According to DFT-r2SCAN, MnHgCl2 (C2/m, #12) ((010) in-plane biaxial strain of +0.8%) has a largest normal-mode wavenumber at the simulation cell's Brillouin-zone center of 261.9 cm-1 and a largest local magnetic moment (spin contribution) of 4.557 μ_B.

According to DFT-r2SCAN, ZnScInSSe3 (P1, #1) has a largest normal-mode wavenumber at the simulation cell's Brillouin-zone center of 341.0 cm-1 and a formation energy referenced to the P1 phases of ZnIn2SSe3 and ZnSc2SSe3 of 9.158 meV/atom.